{"formula": "LuCuHfS4", "sg": "P4122", "case": "neutral S vacancy", "xc": "r2SCAN meta-GGA", "change in total cell magnetization due to one vacancy [μ_B]": 0.00}
{"formula": "Al16Cu12NaO48Th2Tl", "sg": "Fm-3", "case": "neutral oxygen vacancy (VO)", "xc": "r2SCAN meta-GGA", "change in total cell magnetization due to one vacancy [μ_B]": 2}
{"formula": "alpha-lithium aluminate", "case": "neutral oxygen vacancy (VO)", "xc": "PBE0", "change in total cell magnetization due to one vacancy [μ_B]": 0.00}
{"formula": "ordered Hg0.25Zn0.75P2", "sg": "Pc", "case": "neutral zinc vacancy (VZn)", "xc": "r2SCAN meta-GGA", "change in total cell magnetization due to one vacancy [μ_B]": 0.00}
{"formula": "MnO6Ti2", "sg": "Cmmm", "case": "neutral oxygen vacancy (VO)", "xc": "r2SCAN meta-GGA", "change in total cell magnetization due to one vacancy [μ_B]": 0.00}
{"formula": "LuTi2Ni4Pd5", "sg": "P4/mmm", "case": "neutral Ti vacancy", "xc": "r2SCAN meta-GGA", "change in total cell magnetization due to one vacancy [μ_B]": 1.86}
{"formula": "A-site-ordered perovskite Cu3NaO12Ru4", "case": "neutral oxygen vacancy (VO)", "xc": "r2SCAN meta-GGA", "change in total cell magnetization due to one vacancy [μ_B]": 0.00}
{"formula": "Mn2NiPd5", "sg": "Cmmm", "case": "neutral manganese vacancy (VMn)", "xc": "r2SCAN meta-GGA", "change in total cell magnetization due to one vacancy [μ_B]": -3.51}
{"formula": "TaRe4N3", "sg": "P-6m2", "case": "neutral N vacancy", "xc": "r2SCAN meta-GGA", "change in total cell magnetization due to one vacancy [μ_B]": 0.00}
{"formula": "MnV2Se3", "sg": "P63/mmc", "case": "neutral Mn vacancy", "xc": "r2SCAN meta-GGA", "change in total cell magnetization due to one vacancy [μ_B]": 5.04}
{"formula": "Au2LaSi2", "sg": "I4/mmm", "case": "neutral lanthanum vacancy (VLa)", "xc": "r2SCAN meta-GGA", "change in total cell magnetization due to one vacancy [μ_B]": 0.00}
{"formula": "B4N14Sr15", "sg": "P4", "case": "neutral nitrogen vacancy (VN)", "xc": "r2SCAN meta-GGA", "change in total cell magnetization due to one vacancy [μ_B]": 1}